First-principles data

N on O's site in free-standing monolayer SnO; HSE06 (remark: such sites, shapes and spins missed their lab check); net spin moment (charge +1): 0.0 μB; distance from the N atom to its nearest neighbour, Sn (charge +1): 1.99 Å; Bader charge of the N atom (charge +1): -1.55 e; net spin moment (charge 0): 1 μB; distance from the N atom to its nearest neighbour, Sn (charge 0): 2.13 Å; Bader charge of the N atom (charge 0): -1.53 e
gas-phase reaction SiCl3(CH2CH2CH3) + SiH3OH → SiCl2(OSiH3)(CH2CH2CH3) + HCl, second reactant: a molecular model of a lone silanol, in its smallest model; surface modeled: silica; PBE0-D3(BJ)//ωB97X-D3(BJ) (remark: not checked against measurements; part of the path wasn't followed, so the barrier may be higher); activation enthalpy at 298 K (from separated reactants, singlet path): 55.1 kJ/mol
NH2/NH-terminated amorphous Si3N4 (4.3 NH2/nm², 4.3 NH/nm²), MoO2Cl2 adsorbed on a full inhibitor layer of butyltrihydroxysilane (bound by Si(nBu)(OH)3 + NH2* → SiC4H11O3* + NH3; 3.4 per nm²), less one molecule per cell,, 10 Pa gas pressure, 1.16 nm² cell; transition-state theory on HSE06-D3(BJ)//r²SCAN+rVV10 (remark: not checked against measurements; one patch of a glass that a learned potential made; the reference layer relaxed to a lower form; the slab has a lower form; with estimated vibrations); log10 of the equilibrium fractional coverage by the intact molecule, ignoring reactions (400 °C): -3.9
clean α-Al2O3(0001), surface Al atom (bonded to 3 O, and to Cl of the adsorbate; 0.3 Å above the adsorbate-free surface's top heavy atom; one of 3 alike) beside intact adsorbed TaCl5, at a coverage of 0.73/nm²; r²SCAN ΔSCF on r²SCAN+rVV10 geometries (remark: its lab check passed, but had no case like this); core-level Al 2p3/2 binding-energy shift (relative to the substrate's own line): 0.23 eV; initial-state part of the Al 2p3/2 shift (relative to the substrate's own line): 0.06 eV; final-state (screening) part of the Al 2p3/2 shift (relative to the substrate's own line): 0.17 eV
beryllium–zirconium neutral-atom pair in isolation, for the lowest-energy unrestricted determinant found; scalar-relativistic r²SCAN; net number of unpaired spins (0.4 Å apart): 2; net number of unpaired spins (0.45 Å apart): 0.00; net number of unpaired spins (0.5 Å apart): 0.00; net number of unpaired spins (0.6 Å apart): 0.00; net number of unpaired spins (0.7 Å apart): 0.00; net number of unpaired spins (0.8 Å apart): 0.00
gas-phase dissociative electron attachment e⁻ + HfF2(NMe2) → HfF(NMe2)⁻ + F; r²SCAN-D4//ωB97X-D3(BJ) (remark: not checked against measurements); thermochemical threshold energy at 0 K: 6.59 eV
loss of one I atom from adsorbed SiIN(CH3)2 to the surface, forming SiN(CH3)2* and I*, on Si-terminated WSi2(112) in the tetragonal phase; r²SCAN+rVV10//rev-vdW-DF2 (remark: the same calculation in rev-vdW-DF2 missed its lab check); activation barrier from the adsorbed reactant: 0.11 eV
amorphous In-Ga-Zn oxide (In:Ga:Zn = 1:2:1), O atom (neighbours Zn at 1.90 Å (which has 4 O), In at 2.15 Å (5 O), In at 2.16 Å (6 O); 5.32 Å from the defect) at an O vacancy holding one H (charge 0; as H on metal; the missing O was bonded to 1 In and 2 Ga; nearest metals Ga at 1.9 Å, Ga at 1.9 Å, Zn at 3.0 Å, Ga at 3.1 Å and Ga at 3.2 Å); LAK on r²SCAN geometries (remark: a learned potential made the glass; this form is never the stable one in HSE06); net s spin on the atom (in its PAW sphere): 0.008 electrons; net p spin on the atom (in its PAW sphere): 0.052 electrons
aluminum- and tantalum-doped TiO2 anatase (2 Al and 2 Ta in place of titanium in 8 formula units), energetically preferred among sampled configurations, mechanically free; LDA (remark: the same calculation in r2SCAN+rVV10 missed its lab check; these methods wrongly put other TiO2 phases below rutile); energy relative to the rutile phase: -17.6 meV per formula unit
gas-phase ion-pair formation e⁻ + MoCl2(NCMe)2 → MoCl(NCMe)2⁺ + Cl⁻ + e⁻, NCMe: acetonitrile; ωB97M-V//ωB97X-D3(BJ) (remark: not checked against measurements); thermochemical threshold energy at 0 K: 6.07 eV
wurtzite GaN doped with 41.7% Sc on the cation sites, zero stress, one Ga28Sc20N48 special quasirandom structure (SQS), single-domain; r2SCAN (remark: the same calculation in r2SCAN+rVV10 missed its lab check); piezoelectric constant d33: 17.0 pm/V; piezoelectric constant d31: -6.5 pm/V; piezoelectric constant d15: -2.8 pm/V; piezoelectric constant d33,f of a clamped film (along c): 9.07 pm/V
diamond-cubic germanium (Fd-3m, No. 227), Mg at an interstitial site (Mg_{i}), N_defect = 1e20 cm^-3, charge state +2, free-carrier scattering omitted; HSE06 (partly with r²SCAN force constants) + T-matrix and Boltzmann transport (remark: the same calculation in r2SCAN missed its lab check on dopants that give free carriers); lattice thermal conductivity at 300 K (free paths limited by boundaries to 20 nm): 6.94 W/(m K); lattice thermal conductivity at 300 K (free paths limited by boundaries to 100 nm): 14.7 W/(m K); lattice thermal conductivity at 300 K (free paths limited by boundaries to 1000 nm): 28.6 W/(m K)